Q: What does r2SCAN give for orthorhombic AlOs2Ta5Zr4 (Amm2)?
A: The area of the smallest commensurate cell on diamond(001) with at most 2% strain is 95 Å² and the film strain on (001) diamond in the best-matching simple epitaxial relationship is 9.2 %.